Calculated properties

1. Fe₂SrAs₂(103) (I4/mmm, no. 139), outermost layer Fe, subsurface As: r²SCAN outward relaxation of surface Fe atoms relative to the slab center -0.32 Å
2. CuErS₂ (Pnma, no. 62), magnesium substituting for erbium (Mg_Er), in the growth that favours it most: r²SCAN with HSE06 band edges (remark: further charges may be stable) formation energy (E_F = E_g/2) -0.05 eV
3. SnB₄O₇ (Pmn2₁, no. 31), nitrogen substituting for oxygen (N_O), site 4b at 0.22 0.87 0.27, in the growth that favours it most: r²SCAN with HSE06 band edges (remark: further charges may be stable) formation energy (charge 0, Fermi level at VBM) 1.80 eV, formation energy (charge -1, Fermi level at VBM) 2.93 eV
4. tetragonal rutile SnO₂, fluorine–vacancy complex (F_O–V_Sn): HSE (remark: F_O–v_Sn(+2) can rearrange into a lower defect; the host may rearrange around F_O–v_Sn(+2); a lower state of F_O–v_Sn(+2) may be missing; F_O–v_Sn can rearrange into a lower defect; v_Sn(0) can rearrange into a lower defect; the host may rearrange around v_Sn(0); v_Sn can rearrange into a lower defect) E_b for Fermi level at the valence band maximum (isolated defects minus complex) 2.46 eV
5. Au3SbS3 (R3c), N on S's site: r²SCAN with HSE06 band edges zero-phonon line energy E_ZPL for capture of an electron by the defect with charge 0 1.19 eV, relaxation energy E_rel (electron capture, initial charge 0) 0.21 eV, avg. phonon energy (e⁻ capture at q = 0) 44 meV, classical barrier for nonradiative electron capture in the 0 charge state 1.13 eV, PL band maximum ħω_max for radiative capture of a CBM electron in charge state 0 0.98 eV, full width at half maximum of the emission band at 300 K for electron capture at charge 0 0.27 eV
6. Sr₂GeO₄ (Fddd, no. 70), carbon substituting for oxygen (C_O): r²SCAN with HSE06 band edges (remark: further charges may be stable) (+1/0) thermodynamic transition level above the valence band edge 2.99 eV, (+1/0) thermodynamic transition level below the conduction band edge 2.24 eV, (0/−1) thermodynamic transition level above the valence band edge 3.70 eV, (0/−1) thermodynamic transition level below the conduction band edge 1.53 eV, (−1/−2) thermodynamic transition level above the valence band edge 4.86 eV, (−1/−2) thermodynamic transition level below the conduction band edge 0.37 eV
7. InGdBa₃S₆(11-20) (R-3c, no. 167), outermost layer 2 Ba, subsurface 2 S: r²SCAN+rVV10 onset of empty surface states below the bulk CB edge 0.13 eV, mean in-plane tensile surface stress 0.3 N/m
8. PdSrO₃(110) (C222₁, no. 20), outermost layer Sr, subsurface O: r²SCAN surface energy 0.94 J/m²
9. Ba2Ni2Rh (R-3m): r²SCAN+rVV10 mean atomic volume 28.2 Å^3/atom
10. MgSr₂TeO₆ (C2/m, no. 12), magnesium-on-tellurium antisite (Mg_Te), in the growth that favours it most: r²SCAN with HSE06 band edges (remark: further charges may be stable) formation energy (charge -1, Fermi level at VBM) 6.85 eV, formation energy (charge -2, Fermi level at VBM) 8.78 eV, formation energy (charge -3, Fermi level at VBM) 10.74 eV, formation energy (charge -4, Fermi level at VBM) 13.59 eV
11. SrSiN2 (P21/c), interstitial N: HSE (+2/+1) thermodynamic transition level above the valence band edge 0.03 eV, (+2/+1) thermodynamic transition level below the conduction band edge 4.05 eV, (+1/0) thermodynamic transition level above the valence band edge 0.67 eV, (+1/0) thermodynamic transition level below the conduction band edge 3.40 eV, (0/−1) thermodynamic transition level above the valence band edge 1.85 eV, (0/−1) thermodynamic transition level below the conduction band edge 2.22 eV
12. Ga₄Ca₃(001) (Immm, no. 71), outermost layer Ca, subsurface Ga: r²SCAN surface energy 0.53 J/m²